Simulation summary

According to r²SCAN+rVV10, a gain peak (mostly the Ge-H stretch of GeH bonded to Ge and two Si) in the infrared difference spectrum (after less before, reacting groups only, field normal to the surface, 20 cm-1 line width) of the step SiH3CH3(g) → SiH2CH3* + H* (at two bonded surface atoms (bare Ge and bare Ge)) on otherwise H-passivated (110) surface of Si (1.3 nm² cell) (remark: not checked against measurements; the product may have lower forms) has a per-cell gain in infrared absorption intensity, given as that of one equally tall line of 14 km/mol.